crystal  space group  system  theory  remark  result
rocksalt MgO with 1 B_Mg and 1 Li_Mg per 16 f.u.  -  lowest arrangement found, stress-free, space group Cm  r2SCAN+rVV10  not checked against measurements  largest displacement of O from its ideal site 0.35 Å
indium zinc oxide (amorphous, 2 In per 1 Zn)  -  O atom (bonded to 3 In and 1 Zn; 3.40 Å from the defect) at interstitial H (charge -1; as H on metal; nearest metals Zn at 2.0 Å, In at 2.0 Å, Zn at 2.0 Å, Zn at 2.3 Å and Zn at 3.1 Å)  HSE06 on r2SCAN geometries  such values missed their lab check; a learned potential made the glass; it may ionize in a larger cell; usually not the lowest form at this charge  quadrupole coupling C_Q of ¹⁷O 3.89 MHz
AlSb  F-43m, cubic  PKA on the Al sublattice, bonded to 4 Sb, 144-atom cell at 0 K, kicked along [-1 1 0.2], 43° from pointing at a bonded neighbour, on a line that passes 0.6 Å from the Al atom 4.3 Å ahead, one trajectory after a recoil of 9.95 eV  r2SCAN molecular dynamics  -  kinetic energy of the struck atom (at 3.98 fs) 9.53 eV; kinetic energy of the struck atom (at 5.35 fs) 9.22 eV; kinetic energy of the struck atom (at 8.15 fs) 8.36 eV; kinetic energy of the struck atom (at 11.1 fs) 7.34 eV; kinetic energy of the struck atom (at 15.92 fs) 6.18 eV; kinetic energy of the struck atom (at 24.42 fs) 6.24 eV
wurtzite GaN  P6₃mc, hexagonal  As_N-Mn_Ga, charge +2, spin 1, about C3v symmetry, nucleus: Ga with 3 N at 1.92 Å and 1 As at 2.32 Å, 3.8 Å from the atom with the most spin, mean of 3 alike  PBEsol on HSE06 geometries  -  quadrupole coupling eQVzz/h of ⁶⁹Ga 23.6 MHz; net spin on the atom (in its Voronoi cell) 0.012 electrons
reaction RhCp(CO)2* + O* → Rh(CO)2* + cyclo[CH(O)CHCHCHCH]* on Rh(211) precovered with 7.9 O per nm²  -  1.78 nm² cell  r2SCAN+rVV10//rev-vdW-DF2  the same calculation in rev-vdW-DF2 missed its lab check on clean surfaces' barriers; the layer rearranges into a higher form than its reference, and a lower one may exist; the slab's lower magnetic state isn't used; the clean surface's cell may differ in width  energy of the transition state less that on the clean surface, both relative to the gas 2.91 eV
Co_2 cluster on α-cristobalite SiO₂(101) (2.4 OSiMe3/nm², 2.4 OH/nm²)  -  lowest form found, unreacted with the surface  HSE06+D3(BJ)//r2SCAN+rVV10  the same calculation in r2SCAN+rVV10 missed its lab check; may include a change of the surface itself; an atom lies within the surface; rests on an intact structure that is metastable against reacting with the surface  binding energy per atom against isolated adatoms (positive if bound) 0.64 eV; energy to detach one atom as an isolated adatom 1.27 eV
a free-standing (110) film of 8 cation layers cut from cubic (Fm-3m) ZrO2  -  with 3 H2O taken up on each face per 36 Å² cell  one-shot HSE06 on r2SCAN+rVV10 orbitals and geometries  not checked against measurements; the film left that phase as it relaxed, and what it became depends on the search  excess energy per surface area (mean of both faces, relative to the crystal and free H2O at 0 K) -0.578 J/m²; energy relative to the bulk monoclinic (P21/c) phase and free H2O at 0 K 9.8 meV per cation
HfF4(-111)  -  reaction Hf(OCH3)3* + F* + Si(CH3)3(OCH3)(g) → Hf(OCH3)4* + SiF(CH3)3(g) at a top Hf atom (originally bonded to 6 F), 1.78 nm² cell  ωB97M-V//r2SCAN+rVV10  not checked against measurements; a state may be metastable  reaction energy of the ligand's uptake -0.11 eV
antimony on Si sites in the tetragonal MoSi₂(110) / N-terminated WC-type TaN(0001) coincidence interface  -  one solute atom per 0.71 nm², matched at 4:9 surface cells, rotated by 0.1°, TaN strained by 2.8% and 2.5%  DFT-PBEsol  the same calculation in r2SCAN missed its lab check; an idealized interface, with no sites tried inside the TaN; the fracture surfaces are metastable  Rice-Wang change in the work of separation per solute atom (negative if embrittling) (solute on the MoSi2 fracture surface) -1.51 eV
4H-SiC  P63mc  Pd on Si's site, 4H polytype, charge -2, spin 1, on the hexagonal site of Si, about C3v symmetry, nucleus: Si with 4 C at 1.81 to 1.91 Å, 3.1 Å from the atom with the most spin, mean of 3 alike  PBEsol on HSE06 geometries  the ground state is unsure  net spin on the atom (in its Voronoi cell) 0.007 electrons
amorphous oxide with a metal composition of In:Ga:Zn = 1:4:1  -  Ga atom (bonded to 4 O; 3.76 Å from the defect) at interstitial H (charge +1; as a hydroxyl; nearest metals Ga at 2.3 Å, Ga at 2.4 Å, Zn at 2.5 Å, Zn at 2.6 Å and Ga at 3.1 Å)  DFT-r2SCAN  not checked against measurements; a learned potential made the glass; without the cell's charged background, about 0.2 eV higher per unit of positive charge; with the core hole its sign may differ  initial-state Ga 1s binding-energy shift (relative to its element's mean in the defect-free film) 0.07 eV; initial-state Ga 1s binding-energy shift (relative to the same atom without the defect) 0.12 eV
GeS₂ (amorphous)  -  reaction S-S + H2 → S-H + H-S of one molecule with one S-S bond, lowest found in a search over such bonds  PBE0-D3(BJ) on r2SCAN+rVV10 geometries  the same calculation in r2SCAN+rVV10 missed its lab check on reaction energies; a learned potential made the glass  reaction energy (from the free gas and the empty glass, negative if favourable) -1.30 eV